Q: What does ωB97M-V/SMD//B3LYP-D4 give for the aqueous cleavage of the Ge-H bond of Ge(GeH3)3-H (a cluster model of germanium) by F⁻ with NH4⁺ (3 further explicit waters, etchant at 1 mol/L, its parts already together, direct path with no adduct) (remark: this method missed its lab check; ωB97M-V's barriers for Ge and SiGe are far above those from measured etch rates)?
A: The gas-phase electronic part of the Gibbs energy barrier at 25 °C is 104.5 kJ/mol, the continuum solvation part of the Gibbs energy barrier at 25 °C is 0.2 kJ/mol, the zero-point part of the Gibbs energy barrier at 25 °C is -5.9 kJ/mol, the thermal enthalpy part of the Gibbs energy barrier at 25 °C is 3.6 kJ/mol and the entropic (-TΔS) part of the Gibbs energy barrier at 25 °C is 47.6 kJ/mol.

Task: estimate the ωB97M-V/SMD//B3LYP-D4 result for neutral In–P bond hydrolysis in In(OH)$_2$(H$_2$O)–PH$_2$ (InP cluster model) in water (no further explicit waters, etchant at 1 mol/L, hydrolysis) (remark: this method missed its lab check; the metal has fewer neighbors than in many solids, so may react far more easily than its film; the metal may hold too few waters; ωB97M-V's barriers on metals are below measured ones).
Answer: gas-phase electronic part of the Gibbs energy barrier at 25 °C 68.0 kJ/mol, continuum solvation part of the Gibbs energy barrier at 25 °C 17.7 kJ/mol, zero-point part of the Gibbs energy barrier at 25 °C -4.5 kJ/mol, thermal enthalpy part of the Gibbs energy barrier at 25 °C -5.4 kJ/mol and entropic (-TΔS) part of the Gibbs energy barrier at 25 °C 34.1 kJ/mol